Computed values

Compound & Space group & Case & Theory & Remark & Result \\
\hline
Pb2Mg2SSe3 & P4mm & +3% biaxial strain in the (110) plane & PET-OMat-S (machine-learned potential) & - & energy relative to the unstrained cell 12.94 meV/atom; mean in-plane stress, positive in tension 2.369 GPa \\
Li$_{14}$P$_{2}$N$_{6}$O$_{3}$ & P-3, #147 & -2.4% biaxial strain in the (0001) plane & PET-OMat-S (machine-learned potential) & - & energy relative to the unstrained cell 6.390 meV/atom; mean in-plane stress, positive in tension -4.840 GPa \\
Au3In & Pmmn & +0.75% biaxial strain in the (001) plane & DFT (PBEsol) & doubtful & energy relative to the unstrained cell 1.013 meV/atom \\
alpha-PbO2-type SnO$_{2}$ & Pbcn, #60 & +2.4% uniaxial strain along [001] & rigid-ion Morse (force field) & - & energy relative to the unstrained cell 5.996 meV/atom; uniaxial stress, positive in tension 6.773 GPa \\